First-principles data

γ′-Cu3Al, relaxed using the r2SCAN functional, a the shortest axis and b the longest by LAK → ⟨v_F⟩ 10.5 ×10⁵ m/s
Mg3 Ru2 (space group P4132, #213), crystal structure from r2SCAN by GGA-PBEsol → ⟨v_F⟩ 2.76 ×10⁵ m/s
C1 Ge3 Y5 (space group P63/mcm, #193), crystal structure from r2SCAN by HSE → ⟨v_F⟩ 2.73 ×10⁵ m/s
SrAu2Sn2 (space group P4/nmm), r2SCAN structure by r²SCAN → ⟨v_F⟩ 8.79 ×10⁵ m/s